Computed values

* Mg₄Au₃Sn [R3̄m, #166]: r²SCAN enthalpy of formation -0.45 eV atom⁻¹
* Rb2MnF6 [P63mc]: r²SCAN+U m_e* 14.00 m_0
* Cu₁₂Al₃Si [P4/mmm, #123]: r²SCAN G 57.3 GPa, modulus of elasticity in tension 153 GPa, Poisson's coefficient ν 0.34, calculated density 7.57 g cm⁻³, bulk modulus (K) 155 GPa, universal anisotropy 2.5
* NiCoGeO₄ [Imma, #74]: r²SCAN+U E_hull 19 meV per atom, calculated density 5.93 g cm⁻³
* YCoZn2 [Cmcm]: r²SCAN compression modulus 78 GPa
* Pt₄AuIn [P2₁/m, #11]: r²SCAN average Bader volume per Pt atom 17.0 Å3, average Bader volume per Au atom 16.7 Å3, average Bader volume per In atom 13.0 Å3
* Li₃CeU₂S₆ [C2/m, #12]: r²SCAN Ce-5d N(E_F) per eV per Ce atom 0.096, Ce-4f N(E_F) per eV per Ce atom 0.31, U-6d N(E_F) per eV per U atom 0.10, U-5f N(E_F) per eV per U atom 0.35, S-3p N(E_F) per eV per S atom 0.024
* Sr₂TaMoO₆ [I4/m, #87]: r²SCAN+U separation of the two highest valence bands in the VBM spin channel 0.27 eV
* MnIn₂F₈ [C2/m, #12]: r²SCAN+U cell volume per atom 13.4 Å³/atom
* La₃Pd₄Al₄ [Immm, #71]: r²SCAN imaginary part of the dielectric constant due to interband transitions at 3 eV 12, imaginary part of the dielectric constant due to interband transitions at 5 eV 6.6
* K₂PdC₂ [P3̄m1, #164]: r²SCAN m_e* 0.42 m_0
* CsNpTe₂ [P6₃/mmc, #194]: r²SCAN+rVV10 μ_Np 3.86 μ_B, μ_Te -0.05 μ_B
* Sc₄PtZn₃ [Pmmm, #47]: r²SCAN bare intraband plasma frequency ħω_p 3.82 eV, lowest principal unscreened plasma frequency 3.00 eV, lowest bulk plasmon energy 13.27 eV, negative of the ratio of the real to the imaginary part of the permittivity at 633 nm 0.09, solar absorptance of an opaque sample 45 %, VLT (10 nm film) 33 %
* Cs₂Mg₃NpF₁₂ [R3̄m, #166]: r²SCAN net magnetization 0.00 μB/atom
* C₂H₄O [P2₁/c, #14]: r²SCAN+rVV10 shifted to the HSE06 gap long-wavelength refractive index 1.53, ε_∞ 2.36, index of refraction at 589 nm 1.55, Δn(λ → ∞) 0.054, 589 nm birefringence 0.057, Abbe number (ν_d) 75
* Ni3Al2Si [Cmmm]: r²SCAN resistivity–mean free path product along the worst axis 14.7 ×10⁻¹⁶ Ω m²
* MgHf2Ga2 [P4/mbm]: r²SCAN G 71.8 GPa, modulus of elasticity in tension 177 GPa, Poisson's coefficient ν 0.24, calculated density 9.27 g cm⁻³, bulk modulus (K) 112 GPa, universal anisotropy 1.9
* (NH₄)₂ReBr₆ [Fm3̄m, #225]: r²SCAN+rVV10 net magnetization 0.00 μB/atom
* SrGa₂As₂ [P6₃/mmc, #194]: r²SCAN distance between nearest gallium atoms 2.45 angstrom, nearest-neighbour bond length d(Ga–As) 2.54 angstrom, nearest-neighbour bond length d(Sr–As) 3.13 angstrom
* C₅H₁₀Ag₂N₄S₂ [P2/c, #13]: r²SCAN+rVV10 m_e* 1.90 m_0
* Zr₉Mo₄Rh [P6₃/mmc, #194]: r²SCAN spectral reflectance R(λ) at 450 nm 57 %, spectral reflectance R(λ) at 550 nm 58 %, spectral reflectance R(λ) at 633 nm 62 %, spectral reflectance R(λ) at 650 nm 63 %
* Li₃Co(BO₃)₂ [P1̄, #2]: r²SCAN+U cell volume per atom 9.7 Å³/atom
* Ba₂Ni(BO₃)₂ [R3̄m, #166]: r²SCAN+U avg. spin mag. moment per Ni (own + induced) 2 μ_B
* GdPSe₃S [P1̄, #2]: r²SCAN+rVV10 V_zz at the S nucleus 17.0 ×10²¹ V/m², EFG asymmetry parameter η at the S site 0.09, S quadrupolar coupling magnitude 28.6 MHz, highest ν_NQR(S) 14.3 MHz